{"formula": "HfGe5N8", "sg": "F-43m", "xc": "PBEsol+SOC", "remark": "doubtful: it includes the strain energy of another functional's geometry", "E_mix (ref. Ge3N4 and Hf3N4, both Fd-3m) [meV atom⁻¹]": 82.09}